Computed values

Calculations on ordered Si₀.₅Sn₀.₅ (No. 186) (-2% biaxial strain parallel to (0001)) with GFN1-xTB (tight binding) yield a volume of 26.9 Å³ per atom.